{"compound": "CuAgBr6", "space_group": "R-3, no. 148", "method": "rVV10", "remark": "doubtful: it includes the strain energy of another functional's geometry", "formation enthalpy [eV atom⁻¹]": -0.36}
{"compound": "ZrSc4Mg", "space_group": "P4/mmm, no. 123", "method": "MACE-MPA-0 (machine-learned potential)", "formation enthalpy [eV atom⁻¹]": 0.01}
{"compound": "GaAl3P2Sb2", "space_group": "Pm, no. 6", "method": "PET-MAD-S 1.6 (machine-learned potential)", "formation enthalpy [eV atom⁻¹]": -0.40}
{"compound": "Co2MoTa3", "space_group": "Fmm2, no. 42", "method": "PET-OMat-S (machine-learned potential)", "formation enthalpy [eV atom⁻¹]": -0.20}
{"compound": "Sc6BCSn2", "space_group": "Fm-3m, no. 225", "method": "PET-OMAD-S (machine-learned potential)", "formation enthalpy [eV atom⁻¹]": -0.76}
{"compound": "Rh2V5Ta", "space_group": "P-4m2, no. 115", "method": "PBEsol", "formation enthalpy [eV atom⁻¹]": -0.31}
{"compound": "CuPd2Mg", "space_group": "P4/mmm, no. 123", "method": "PBEsol", "formation enthalpy [eV atom⁻¹]": -0.44}
{"compound": "Pt3Ti2", "space_group": "C2/m, no. 12", "method": "WC", "remark": "doubtful: it includes the strain energy of another functional's geometry", "formation enthalpy [eV atom⁻¹]": -0.93}
{"compound": "SnCdGe2O6", "space_group": "R3, no. 146", "method": "RPA@r²SCAN", "formation enthalpy [eV atom⁻¹]": -1.59}
{"compound": "Ba4RhAsCl2", "space_group": "P2/m", "method": "WC", "formation enthalpy [eV atom⁻¹]": -1.54}
{"compound": "ScInF6", "space_group": "Fm-3m", "method": "PBEsol", "formation enthalpy [eV atom⁻¹]": -3.23}
{"compound": "HgRb4Sb2", "space_group": "R-3m, no. 166", "method": "PBEsol", "formation enthalpy [eV atom⁻¹]": -0.43}
{"compound": "Cd4ZnSTe4", "space_group": "R3m", "method": "HSE06", "formation enthalpy [eV atom⁻¹]": -0.61}
{"compound": "Mn2Ti8ZrHf", "space_group": "P-1, no. 2", "method": "PBEsol", "formation enthalpy [eV atom⁻¹]": -0.09}
{"compound": "Mo3SnSe8", "space_group": "R-3, no. 148", "method": "MACE-MPA-0 (machine-learned potential)", "formation enthalpy [eV atom⁻¹]": -0.25}
{"compound": "Zr4SiSn", "space_group": "I422", "method": "rev-vdW-DF2", "remark": "doubtful: it includes the strain energy of another functional's geometry", "formation enthalpy [eV atom⁻¹]": -0.59}
{"compound": "PbSrSe2", "space_group": "P4/mmm, no. 123", "method": "WC", "formation enthalpy [eV atom⁻¹]": -1.44}
{"compound": "Heusler Zn2YMg", "method": "SCAN", "formation enthalpy [eV atom⁻¹]": -0.42}
{"compound": "AuBaSi", "space_group": "P6_3/mmc, no. 194", "method": "PET-OMat-S (machine-learned potential)", "formation enthalpy [eV atom⁻¹]": -0.59}
{"compound": "BeGeSb2", "space_group": "I-42d", "method": "AM05", "formation enthalpy [eV atom⁻¹]": 0.07}
{"compound": "Zn2TaSb", "space_group": "I-4m2, no. 119", "method": "MACE-MPA-0 (machine-learned potential)", "formation enthalpy [eV atom⁻¹]": 0.07}
{"compound": "La2RuRhGe2", "space_group": "P-4m2", "method": "revTPSS", "formation enthalpy [eV atom⁻¹]": -0.85}
{"compound": "GaLiNiSr", "space_group": "R3m, no. 160", "method": "r²SCAN+rVV10", "formation enthalpy [eV atom⁻¹]": -0.25}
{"compound": "HfCu2Ba2Se4S", "space_group": "Cm, no. 8", "method": "SOGGA", "formation enthalpy [eV atom⁻¹]": -1.32}